## Co$_{2}$ZrSi$_{2}$ (I4/mmm, No. 139), Mo$_{Co}$, site fraction 1/10
HISS results
electronic DOS in a window of about ±0.4 eV centered on the Fermi energy: 0.310 states/eV per atom

## Na3Li3ZnNi2O6 (P31m)
LDA results
electronic DOS in a window of about ±0.4 eV centered on the Fermi energy: 0.361 states/eV per atom
spin polarization ratio near the Fermi energy: -91.23 %
largest on-site spin moment: 1.448 μ_B

## Bi2Te3-type In2Te3 (R-3m)
LDA results
electronic DOS in a window of about ±0.4 eV centered on the Fermi energy: 0.371 states/eV per atom

## C40 TaSi2 (P6422)
AM05 results
electronic DOS in a window of about ±0.4 eV centered on the Fermi energy: 0.311 states/eV per atom

## Mg$_{10}$LaPd$_{2}$ (Fmmm, No. 69)
r2SCAN results
electronic DOS in a window of about ±0.4 eV centered on the Fermi energy: 0.495 states/eV per atom

## ScIn$_{2}$S$_{4}$ (Imma, No. 74)
HSE06 results
electronic DOS in a window of about ±0.4 eV centered on the Fermi energy: 0.350 states/eV per atom

## RuIr$_{3}$ (Pm-3m, No. 221)
HSEsol results
electronic DOS in a window of about ±0.4 eV centered on the Fermi energy: 0.669 states/eV per atom

## InGa$_{3}$N$_{2}$As$_{2}$ (Cmm2, No. 35)
HSEsol results
electronic DOS in a window of about ±0.4 eV centered on the Fermi energy: 0.082 states/eV per atom

## GaAl$_{5}$ (P-3m1, No. 164), Pb$_{Ga}$, site fraction 1/4
LDA results
electronic DOS in a window of about ±0.4 eV centered on the Fermi energy: 0.422 states/eV per atom

## Zr2TiSnTe8 (P2/m), Se substituting for Te (next to 1 Sn, 1 Ti and 1 Zr), 1 in 16
LDA results
electronic DOS in a window of about ±0.4 eV centered on the Fermi energy: 0.446 states/eV per atom

## Pt$_{5}$PdGe$_{2}$Si (Cm, No. 8), neutral Pt$_{Ge}$, simulation box of 27 atoms
HSE06 results
electronic DOS in a window of about ±0.4 eV centered on the Fermi energy: 0.303 states/eV per atom

## BaSrAl$_{4}$Ge$_{4}$ (Cmmm, No. 65)
WC results
electronic DOS in a window of about ±0.4 eV centered on the Fermi energy: 0.237 states/eV per atom

## Nb$_{2}$AsP (Cm, No. 8), Hf$_{Nb}$ (site 3 of 6), 16.7% Hf doping
r2SCAN results
electronic DOS in a window of about ±0.4 eV centered on the Fermi energy: 0.461 states/eV per atom

## YTi$_{2}$Pd$_{9}$ (P4/mmm, No. 123)
r2SCAN+rVV10 results
electronic DOS in a window of about ±0.4 eV centered on the Fermi energy: 0.275 states/eV per atom

## RuPt$_{14}$Pd (P4/mmm, No. 123), neutral V$_{Pt}$ (site 5 of 5), simulation box of 32 atoms
PBEsol results
electronic DOS in a window of about ±0.4 eV centered on the Fermi energy: 1.421 states/eV per atom

## MoB3 (R-3m), P substituting for B, 1 in 24
r2SCAN results
electronic DOS in a window of about ±0.4 eV centered on the Fermi energy: 0.202 states/eV per atom

## NbW$_{4}$CN$_{4}$ (P3m1, No. 156), P$_{N}$ (site 3 of 4), 8.33% P doping
r2SCAN+SOC results
electronic DOS in a window of about ±0.4 eV centered on the Fermi energy: 0.389 states/eV per atom

## Fe$_{2}$PdMn$_{6}$ (C2/m, No. 12)
PBEsol results
remark: not the ground state; doubtful
electronic DOS in a window of about ±0.4 eV centered on the Fermi energy: 1.277 states/eV per atom
spin polarization ratio near the Fermi energy: 5.41 %
largest on-site spin moment: 1.974 μ_B

## BaAgHgGa3 (P63/mmc)
r2SCAN-L results
electronic DOS in a window of about ±0.4 eV centered on the Fermi energy: 0.351 states/eV per atom

## Au$_{2}$Zn$_{2}$In (I4/mmm, No. 139)
r2SCAN+SOC results
electronic DOS in a window of about ±0.4 eV centered on the Fermi energy: 0.315 states/eV per atom

## Ta$_{2}$V$_{3}$Rh (P6$_{3}$/mmc, No. 194), Hf$_{Ta}$, site fraction 1/12
HISS results
electronic DOS in a window of about ±0.4 eV centered on the Fermi energy: 0.595 states/eV per atom

## HfRh$_{4}$Zn$_{2}$Si (P4/mmm, No. 123)
OFR2 results
electronic DOS in a window of about ±0.4 eV centered on the Fermi energy: 0.249 states/eV per atom

## Ca$_{2}$AgGa$_{3}$Ge$_{4}$ (C222, No. 21), Sn$_{Ga}$ (4-fold site), site fraction 1/9
PBEsol results
electronic DOS in a window of about ±0.4 eV centered on the Fermi energy: 0.322 states/eV per atom

## Sr$_{2}$Al$_{3}$Sn (R-3m, No. 166), Si$_{Al}$, site fraction 1/12
HSE06 results
electronic DOS in a window of about ±0.4 eV centered on the Fermi energy: 0.324 states/eV per atom